{"formula": "tetragonal Mn2FeCuN", "sg": "P4/mmm, no. 123", "xc": "r2SCAN", "NN Fe–N separation [Å]": 1.87, "NN Mn–N separation [Å]": 1.98, "NN Mn–Cu separation [Å]": 2.72}
{"formula": "monoclinic ZrTiSb2", "sg": "P21, no. 4", "xc": "r2SCAN", "NN Ti–Sb separation [Å]": 2.83, "NN Zr–Sb separation [Å]": 2.90}
{"formula": "monoclinic K4PbSi2Se6", "sg": "C2, no. 5", "xc": "r2SCAN+rVV10", "NN Si–Se separation [Å]": 2.29, "NN Pb–Se separation [Å]": 3.12, "NN K–Se separation [Å]": 3.17}
{"formula": "orthorhombic Pb2FePaO8", "sg": "Cmmm, no. 65", "xc": "r2SCAN", "NN Fe–O separation [Å]": 2.04, "NN Pb–O separation [Å]": 2.16, "NN Pa–O separation [Å]": 2.17}
{"formula": "orthorhombic PrC6N9", "sg": "Cmcm, no. 63", "xc": "r2SCAN", "NN C–N separation [Å]": 1.16, "NN Pr–N separation [Å]": 2.54}
{"formula": "tetragonal Ca2NiO3Br", "sg": "P4/nmm, no. 129", "xc": "r2SCAN+U+rVV10", "NN Ni–O separation [Å]": 1.88, "NN Ca–O separation [Å]": 2.23, "NN Ca–Br separation [Å]": 2.99}
{"formula": "monoclinic Y2MnF8", "sg": "C2/m, no. 12", "xc": "r2SCAN+U", "NN Y–F separation [Å]": 2.21, "NN Mn–F separation [Å]": 2.22}
{"formula": "orthorhombic ZnMnO3", "sg": "Pnma, no. 62", "xc": "r2SCAN+U", "NN Mn–O separation [Å]": 1.87, "NN Zn–O separation [Å]": 1.88}
{"formula": "hexagonal YNiO3", "sg": "P63cm, no. 185", "xc": "r2SCAN+U", "NN Ni–O separation [Å]": 1.84, "NN Y–O separation [Å]": 2.26}
{"formula": "K3PrHo2Te6", "sg": "C2/m", "xc": "r2SCAN+rVV10", "NN Ho–Te separation [Å]": 3.08, "NN Pr–Te separation [Å]": 3.19, "NN K–Te separation [Å]": 3.43}
{"formula": "monoclinic UTiI6", "sg": "C2/m, no. 12", "xc": "r2SCAN+U+rVV10", "NN Ti–I separation [Å]": 2.91, "NN U–I separation [Å]": 3.02}
{"formula": "rhombohedral Ra4YMn3O12", "sg": "R-3m, no. 166", "xc": "r2SCAN+U", "NN Mn–O separation [Å]": 1.84, "NN Y–O separation [Å]": 2.23, "NN Ra–O separation [Å]": 2.93}
{"formula": "tetragonal FrEuBi", "sg": "P4/nmm, no. 129", "xc": "r2SCAN+rVV10", "NN Eu–Bi separation [Å]": 3.33, "NN Fr–Bi separation [Å]": 3.97}
{"formula": "orthorhombic Ca3Mg4Sn4", "sg": "Immm, no. 71", "xc": "r2SCAN", "NN Mg–Sn separation [Å]": 2.86, "NN Ca–Sn separation [Å]": 3.34}
{"formula": "Ce4Sb3", "sg": "I-43d", "xc": "r2SCAN+rVV10", "NN Ce–Sb separation [Å]": 3.20}
{"formula": "orthorhombic MgHf3N", "sg": "Cmcm, no. 63", "xc": "r2SCAN", "NN Hf–N separation [Å]": 2.20, "NN Mg–Hf separation [Å]": 2.95}